First-principles data

Crystal; Method; Remark; d(ad–Co), shortest, most stable site [Å]; Height above the topmost atom of the clean surface at the most stable adsorption site [Å]; Bader charge at the most stable site [e]; Absolute Hirshfeld spin moment of the adatom at its most stable site [Bohr magnetons]
single Mo adatom on Co(0001) with Ni in a quarter of its top layer; RPBE; "functionals disagree on its spin; the added element's arrangement is assumed"; 2.23; 1.58; 0.37; 1.06